* gas-phase dissociation hfac → CF3CCHC(O)CF3 + O, parent molecule: the neutral radical of the hexafluoroacetylacetonato ligand: ωB97M-V//ωB97X-D3(BJ) (remark: not checked against measurements) D_0 5.43 eV
* gaseous InF(OH)2, name: fluorodihydroxoindium: ωB97M-V//ωB97X-D3(BJ) ΔE for cation relaxation from the neutral equilibrium structure -1.08 eV, energy of the relaxed anion relative to the anion at the neutral geometry -0.99 eV
* clean β2(2×4)-reconstructed GaAs(001), reaction 2 As (top layer) → As2(g) + a dimer vacancy (desorption of a group V dimer) at the two atoms of one dimer (bare As and bare As), topmost dimer, cell area 2.55 nm²: ωB97M-V//r²SCAN+rVV10 (remark: not checked against measurements; for the first to leave a perfect terrace) reaction energy with products at infinite separation 3.50 eV
* amorphous indium gallium oxide with an atomic In:Ga ratio of 2:1, In atom (bonded to 6 O; 3.93 Å from the defect) at an O vacancy (charge +2; the missing O was bonded to 2 In and 2 Ga; nearest metals Ga at 2.2 Å, In at 2.6 Å, In at 2.7 Å, Ga at 2.7 Å and Ga at 3.4 Å): r²SCAN (remark: such values missed their lab check, which had only other elements; a learned potential made the glass) C_Q (e²qQ/h) of ¹¹⁵In 194 MHz, electric-field-gradient (EFG) asymmetry η 0.78